Q: What does PET-OMAD-S+D3(BJ) (machine-learned potential) give for monoclinic CdHg2In3Sb3S3 (No. 8)?
A: The transverse speed of sound in a polycrystal is 1.539 km/s and the elastic Debye temperature is 168.0 K.

Q: What does SevenNet-0 (machine-learned potential) give for tetragonal BaSrCuO2Se (No. 139)?
A: The transverse speed of sound in a polycrystal is 2.339 km/s and the elastic Debye temperature is 287.4 K.

Task: estimate the PBEsol result for ZrMnPt (P4/nmm) (remark: not the ground state).
Answer: transverse speed of sound in a polycrystal 2.197 km/s and elastic Debye temperature 286.3 K

Q: What does PBEsol give for RbKPb2S3 (Cm)?
A: The transverse speed of sound in a polycrystal is 1.351 km/s and the elastic Debye temperature is 140.1 K.